vdW-DF3-opt2 predicts that AuNb$_{3}$ (Pm$\bar{3}$n, No. 223) (biaxial ε$_{∥}$ = +0.5%, (110) plane) has a D(E) averaged from about 0.2 eV below to about 0.2 eV above E$_{F}$ of 1.428 states/eV per atom, an E$_{strain}$ of 0.687 meV atom⁻¹ and an average in-plane stress (tensile positive) of 1.298 GPa.

PBEsol+SOC predicts that Ti$_{3}$ScN$_{4}$ (Pm$\bar{3}$m, No. 221) (in the unit cell of ScHf$_{3}$N$_{4}$) has a D(E) averaged from about 0.2 eV below to about 0.2 eV above E$_{F}$ of 0.491 states/eV per atom.

r2SCAN gives TiNbSn2As2 (P4mm) a D(E) averaged from about 0.2 eV below to about 0.2 eV above E$_{F}$ of 0.295 states/eV per atom.

MS-B86bl gives Co$_{2}$TaMg (P4/mmm, No. 123) (biaxial ε$_{∥}$ = -0.8%, (001) plane) a D(E) averaged from about 0.2 eV below to about 0.2 eV above E$_{F}$ of 0.504 states/eV per atom, an avg. Fermi velocity v$_{F}$ of 3.777 10⁵ m/s, a spin polarization near E$_{F}$ of 46.33 % and a maximum local spin moment of 0.911 μB.